Simulation summary

| Compound | Symmetry | Theory | E_f [eV/atom] |
|---|---|---|---|
| Ca2LaLuCu2Se6 | Pm | hybrid DFT (HSE06) | -1.70 |